We ran r²SCAN on SnAg2MgTe4 (Fmm2) and found that its ΔE relative to the I-4 configuration is 8.136 meV atom⁻¹.

We ran PET-OMAD-S (machine-learned potential) on ordered Sn0.25Ge0.5Si0.25C (Ama2) and found that its ΔE relative to the I-4 configuration is 24.12 meV atom⁻¹.

We ran HSE06 on GaTlLi2Se4 (Aem2) (remark: doubtful: it includes the strain energy of another functional's geometry) and found that its ΔE relative to the I-4 configuration is 33.58 meV atom⁻¹.

We ran PET-OMat-S (machine-learned potential) on InCu2BSe4 (Fmm2) and found that its ΔE relative to the I-4 configuration is -10.33 meV atom⁻¹.

When ordered Hg0.5Zn0.5SnSb2 (Fmm2) is calculated with MACE-MPA-0 (machine-learned potential), the ΔE relative to the I-4 configuration is -2.628 meV atom⁻¹.

We ran HSEsol on CuAg2NTe4 (I-42m) (remark: doubtful: it includes the strain energy of another functional's geometry) and found that its ΔE relative to the I-4 configuration is 93.35 meV atom⁻¹.

When CuAg2PS4 (Aem2) is calculated with PBEsol, the ΔE relative to the I-4 configuration is 1.698 meV atom⁻¹ and the reciprocal of the direction-averaged inverse hole effective mass is 0.853 m_e.

We ran HSE06 on GaAg2ScS4 (P1) (remark: doubtful: it includes the strain energy of another functional's geometry) and found that its ΔE relative to the I-4 configuration is 0.470 meV atom⁻¹.

We ran LDA on ZnLi2GeS4 (Ama2) (remark: doubtful: it includes the strain energy of another functional's geometry) and found that its ΔE relative to the I-4 configuration is 15.81 meV atom⁻¹.

When Hg2MgZnSe4 (Fmm2) is calculated with HSE06, the ΔE relative to the I-4 configuration is 2.782 meV atom⁻¹.

When Ag2InAsS4 (Ama2) is calculated with PET-MAD-S 1.6 (machine-learned potential) (remark: doubtful: the cells may differ in a second way, such as a distortion that only some of them made, so their differences needn't come from the stated change), the ΔE relative to the I-4 configuration is -34.26 meV atom⁻¹.

We ran mBEEF on HgCuAgGeSe4 (Aem2) (remark: doubtful: it includes the strain energy of another functional's geometry) and found that its ΔE relative to the I-4 configuration is 44.83 meV atom⁻¹.